DFT results

MgCdSe2 in P-4m2, no. 115, biaxially strained by -3.6% in the (001) plane, cell otherwise fixed; r²SCAN; mean distance to the nearest neighbour: 2.529 Å; shortest distance from Se to its first shell of neighbours: 2.506 Å; longest distance from Se to its first shell of neighbours: 2.597 Å
K2RhO2F in P-3m1, no. 164; PBEsol; bulk modulus: 96 GPa
CsRbOsO2F4 in Cm, no. 8, (001) plane strained biaxially by +1.5%; SOGGA11; volume: 24.9 Å³/atom
Rb2Cu2SSe in Amm2; TASK (remark: doubtful); hole mass (harmonic mean over directions): 0.714 m_e
Hf2Ti2In in Immm, no. 71; PBEsol; volume: 19.5 Å³/atom
AsSeCl in R3m, no. 160; PET-OMAD-S+D3(BJ) (machine-learned potential); elastic constant C44: 11.78 GPa; Poisson's ratio (Hill average): 0.277
Ti4TaWAl6 in C2/m, no. 12; PBEsol; volume: 15.7 Å³/atom
α-PbO2-type GeO2 in Pbcn; MACE-MPA-0 (machine-learned potential); formation energy: -1.75 eV/atom; vs expt.: GeO2 (quartz type, P3121): formation enthalpy -131.7 kcal/mol, or -1.904 eV/atom
Ga4Al3N7 in R3m, no. 160; r²SCAN; volume: 11.0 Å³/atom
Mo2IrRh in P4/mmm, no. 123, biaxially strained by +2.4% in the (001) plane, cell otherwise fixed; r²SCAN; mean distance to the nearest neighbour: 2.779 Å; shortest distance from Mo to its first shell of neighbours: 2.779 Å; longest distance from Mo to its first shell of neighbours: 2.807 Å
SiO2 in C2221, no. 20, +3.6% shear, axes [100] and [010]; HSE06+BSE; binding energy of the lowest direct exciton: 1.291 eV; refractive index at 589 nm with excitons: 1.542; vs expt.: unstrained SiO2 (quartz, P3121): refractive index 1.544 (optical frequencies); unstrained SiO2 (α-quartz, P3121): exciton binding energy 0.6 eV (single crystal, approximate, absorption edge minus first exciton peak)
Ca2La4CoNi3 in Cm, no. 8, biaxially strained by +2% in the (001) plane, cell otherwise fixed; PET-OMat-S (machine-learned potential); lowest optical phonon at the zone centre (negative if imaginary): 49.75 cm⁻¹
ScAlO3 in R3c; PET-OMAD-S (machine-learned potential); elastic constant C44: 101.9 GPa; Poisson's ratio (Hill average): 0.272; longitudinal speed of sound in a polycrystal: 8.818 km/s; transverse speed of sound in a polycrystal: 4.936 km/s; elastic Debye temperature: 765.7 K; vs expt.: ScAlO3 (perovskite, Pnma): longitudinal speed of sound 10.08 km/s (isotropic aggregate value), transverse speed of sound 5.72 km/s (isotropic aggregate)
SrMgCu in P4/nmm, no. 129; HSE06; formation energy: -0.06 eV/atom
NaC2O2 in C2/m, no. 12; AM05 (remark: doubtful); formation energy: -0.99 eV/atom
Mo3N2 in R-3c, no. 167; r²SCAN; volume: 11.3 Å³/atom
Bi3AsS3Te3 in Pm, no. 6; MS-B86bl; mean electron effective mass: 0.24 m_e
MgCdSSe in P3m1, no. 156, P = 4 GPa; PET-OMat-S (machine-learned potential) (remark: without LO-TO splitting); highest zone-center phonon frequency: 338 cm-1
SiC in I212121, no. 24; r²SCAN; lattice constant a: 4.378 Å; lattice constant b: 4.476 Å; lattice constant c: 8.965 Å; density: 3.031 g/cm³; mean distance to the nearest neighbour: 1.802 Å; shortest distance from C to its first shell of neighbours: 1.635 Å; vs expt.: SiC (α, P63mc): density 3.2 g/cm³ (ceramic, sintered)
TaRhAu2 in P4/mmm; r²SCAN; density: 17.15 g/cm³; mean distance to the nearest neighbour: 2.844 Å; lattice constant a: 4.057 Å; lattice constant c: 3.987 Å; mean distance from the Au site to its 12 nearest neighbours: 2.852 Å
TiTa4 in R-3m, no. 166, (0001) plane strained biaxially by -2.4%; HISS; lowest optical phonon at the zone centre (negative if imaginary): 85.48 cm⁻¹
LaTi2PdAu in I4mm; PBEsol; volume: 20.9 Å³/atom
Sr6SeTe5 in C2/m, no. 12; TASK; hole mass (harmonic mean over directions): 0.440 m_e
MgWRh2 in P4/mmm, no. 123; PBEsol; density of states within about 0.2 eV of the Fermi level: 0.600 states/eV per atom; mean Fermi velocity: 5.640 10⁵ m/s; shear modulus (Hill average): 101.3 GPa; Young's modulus (Hill average): 255.9 GPa; elastic constant C11: 373.8 GPa; elastic constant C12: 86.04 GPa
TaRuRhGa in F-43m, no. 216; HISS; density of states within about 0.2 eV of the Fermi level: 0.749 states/eV per atom; mean Fermi velocity: 2.945 10⁵ m/s; elastic constant C11: -34.96 GPa; elastic constant C12: 417.9 GPa; elastic constant C44: 121.3 GPa
TiReS2Te2 in P3m1, no. 156; rVV10; volume: 23.1 Å³/atom
K2AuBr2Cl2 in Cmmm, no. 65, (001) plane strained biaxially by -1.5%; HISS+SOC (remark: without LO-TO splitting); highest zone-center phonon frequency: 281 cm-1
Mg4Mn4Sn2SiGe in Imm2; PBEsol; energy of mixing from Mg4Mn4Si3Ge and Mg4Mn4Sn3Ge in the I4mm structure: 20.20 meV/atom; Poisson's ratio (Hill average): 0.280; longitudinal speed of sound in a polycrystal: 5.056 km/s; transverse speed of sound in a polycrystal: 2.796 km/s; elastic Debye temperature: 359.7 K
CoNiAl4 in P4/mmm, no. 123; r²SCAN; volume: 14.9 Å³/atom
Pb4SeTe3 in P4/mmm, no. 123, (110) plane strained biaxially by +3%; GFN1-xTB (tight binding); volume: 31.0 Å³/atom
MnCoTe in F-43m, +1.5% uniaxial strain along [111]; PBEsol; density of states within about 0.2 eV of the Fermi level: 0.419 states/eV per atom; mean Fermi velocity: 4.594 10⁵ m/s; spin polarisation near the Fermi level: 100 %; largest spin moment on one atom: 3.454 μB; energy relative to the unstrained cell: 1.584 meV/atom; uniaxial stress, positive in tension: 2.083 GPa
In4Al3P2Sb5 in R3m, no. 160; r²SCAN; volume: 29.9 Å³/atom